Computed values

1. HfS3Se5Sn3 (P3m1, no. 156), S-site As (As_S) (site 3 of 3), site fraction 1/9: DFT (LDA) (remark: doubtful: it includes the strain energy of another functional's geometry) ΔE_sub 1.68 eV
2. Cd2MgTe3 (Cc, no. 9), Cd-site Ga (Ga_Cd) (site 2 of 2), site fraction 1/12: MACE-MPA-0 (machine-learned potential) ΔE_sub 0.79 eV
3. Cs2TaBrI5 (I4mm), Te substituting for Br, 1 in 4: PET-MAD-S 1.6 (machine-learned potential) ΔE_sub 0.87 eV
4. Ca2Pd3Sb (P6_3/mmc, no. 194), Sb-site In (In_Sb), site fraction 1/6: SOGGA (remark: doubtful: it includes the strain energy of another functional's geometry) ΔE_sub 0.74 eV